Calculated properties

Calculations on the reaction of WBr5 with CH3OH to form W(CH3O)Br4 and HBr in the gas phase with PW6B95-D3(BJ)//ωB97X-D3(BJ) (remark: the same calculation in ωB97M-V missed its lab check on transition metals' reaction enthalpies; strong spin-orbit coupling is left out) yield a reaction enthalpy ΔH_r (298 K) of -36.0 kJ/mol. Calculations on the gas-phase ligand exchange Zr(CH3)2F2 + Al(CH3)3 → Zr(CH3)3F + Al(CH3)2F with PW6B95-D3(BJ)//ωB97X-D3(BJ) (remark: not checked against measurements) yield a reaction enthalpy ΔH_r (298 K) of 32.2 kJ/mol. Calculations on the reaction of BH2CH3 with H2 to form BH3 and CH4 in the gas phase with ωB97M-V//ωB97X-D3(BJ) yield a reaction enthalpy ΔH_r (298 K) of -1.2 kJ/mol, a ΔG of reaction at 100 °C and 1 bar of 0.1 kJ/mol, a ΔG of reaction at 200 °C and 1 bar of 0.9 kJ/mol, a ΔG of reaction at 300 °C and 1 bar of 2.1 kJ/mol and a ΔG of reaction at 400 °C and 1 bar of 3.5 kJ/mol. Calculations on gas-phase ligand exchange between TaH3(CH3O)2 and AlH3 to form TaH4(CH3O) and AlH2(CH3O) with ωB97M-V//ωB97X-D3(BJ) (remark: not checked against measurements) yield a reaction enthalpy ΔH_r (298 K) of 70.9 kJ/mol, a ΔG of reaction at 100 °C and 1 bar of 61.9 kJ/mol, a ΔG of reaction at 200 °C and 1 bar of 58.4 kJ/mol, a ΔG of reaction at 300 °C and 1 bar of 54.7 kJ/mol and a ΔG of reaction at 400 °C and 1 bar of 50.9 kJ/mol.